## amorphous SiO2 with 4.1 Si-CH3 per nm², band of the rock of CH3 bonded to Si (mixed with the motion of the slab's own bonds; the higher in wavenumber of 2 such; 11 modes per cell), 1.5 nm² cell
PBEsol results
remark: not checked against measurements; one small patch, and a learned potential made the glass; less sure, as it couples to atoms that were held; rough, from few k-points
per-cell infrared absorption intensity summed over x and y in the surface plane: 1500 km/mol